Calculated properties

formula, symmetry, system, theory, mean distance to the nearest neighbour [Å], distance between the film's outermost nuclei [Å], shortest distance between two atoms [Å]
Y3RuAu2, #123, "(101) facet, film 9.9 angstroms in thickness", r2SCAN meta-GGA, 2.890, 8.661, 2.669